Simulation summary

| Compound | Space group | Functional | Absorption of a small sphere in water (400 to 700 nm) [μm²/μm³] | Absorption of a small sphere in water (700 to 1350 nm) [μm²/μm³] |
|---|---|---|---|---|
| ZnRhW | P4/nmm | DFT-r2SCAN | 9.7 | 3.2 |
| Ru2Lu3Ge3 | Cmcm | DFT-r2SCAN | 14 | 5.0 |
| AlTi3 | I4/mmm | DFT-r2SCAN | 14 | 4.3 |
| RhMnGe | Ima2 | DFT-r2SCAN | 12 | 4.4 |
| Sn3CaBa | P42/mmc | DFT-r2SCAN | 16 | 6.5 |
| Al12Cu6Ba | R-3m | DFT-r2SCAN | 9.5 | 2.9 |
| Ga7Cu5Mg | Imm2 | DFT-r2SCAN | 8.5 | 2.1 |
| CuRhLaCa | Amm2 | DFT-r2SCAN | 20 | 5.3 |
| PtNi2Ti2 | P4/mbm | DFT-r2SCAN | 9.1 | 4.4 |
| Pt8W | I4/mmm | DFT-r2SCAN | 8.3 | 2.6 |
| Ba3Mg4Ag2 | C2/m | DFT-r2SCAN | 35 | 6.0 |
| ZnSrAs2 | Pnma | DFT-r2SCAN | 6.3 | 2.7 |
| GaCuRhMn | F-43m | DFT-r2SCAN | 16 | 5.9 |
| Ca5GeSi2 | I4/mcm | DFT-r2SCAN | 13 | 2.9 |
| Al3RuY3Si2 | P-62m | DFT-r2SCAN | 9.8 | 4.0 |
| ErOsB2 | Pnma | DFT-r2SCAN | 12 | 4.6 |